Calculated properties

LiTaS3 in Pnma, +3% biaxial strain in the (010) plane / CAM-B3LYP / computed smallest direct gap 4.571 eV
GeK₂Se₄Zn in P4/nbm / HSE06 / computed smallest direct gap 2.458 eV
C₅H₈N₄O₄ in Cc, P = 2 GPa / rVV10 / computed smallest direct gap 3.020 eV
chalcopyrite CdSnP2 in I-42d / HSEsol / computed smallest direct gap 1.095 eV; vs measured: band gap = 1.17 eV (chalcopyrite, 298 K, direct)